Calculated properties

| compound | space group | case | functional | strain normal to the (001) plane [%] |
|---|---|---|---|---|
| Nb1 O8 Sc2 Ta1 | I-4 | -3% biaxial strain in the (001) plane | DFT-r2SCAN | 1.963 |
| Al2AsPO8 | I-4 | -1.2% biaxial strain in the (001) plane | DFT-PBEsol | 0.679 |
| Ge4 Pb1 Si1 Ta2 | P-42m | -1% biaxial strain in the (001) plane | DFT-PBE | 1.335 |
| NaC | I41/acd | +2.25% biaxial strain in the (001) plane | DFT-PBE | -1.224 |
| Co7 Fe8 Ni1 | P4/mmm | -0.5% biaxial strain in the (001) plane | DFT-PBE | 0.638 |
| Mn1 Na2 Sb2 Zn1 | P-4m2 | +1% biaxial strain in the (001) plane | DFT-PBE | -0.701 |
| Ba3 O9 Ti2 Zr1 | P4mm | -3.6% biaxial strain in the (001) plane | DFT-PBEsol | 6.725 |
| In4Ga3AlN8 | P-4 | +2% biaxial strain in the (001) plane | DFT-PBEsol | -2.601 |
| Co3 Fe2 Ni3 | P4mm | -3% biaxial strain in the (001) plane | DFT-PBEsol | 3.683 |
| Co6 Ti1 W1 | P4/mmm | +1.5% biaxial strain in the (001) plane | DFT-PBE | -1.404 |
| Cu2 Ge1 Te4 Zn1 | I-4 | -0.8% biaxial strain in the (001) plane | DFT-r2SCAN | 0.896 |
| Cu1 Gd1 La1 O4 | I4mm | -0.75% biaxial strain in the (001) plane | DFT-PBE | 0.429 |
| MnFe6Co | P4/mmm | -0.5% biaxial strain in the (001) plane | DFT-PBE | 0.569 |
| Al1 Ba2 O6 Ta1 | P4/mmm | -1% biaxial strain in the (001) plane | DFT-PBEsol | 0.938 |
| Pt2 Si2 Th1 | P4/nmm | -1% biaxial strain in the (001) plane | DFT-r2SCAN | 1.087 |
| Al8 Cu4 Y1 | I4/mmm | +3% biaxial strain in the (001) plane | DFT-PBEsol | -1.433 |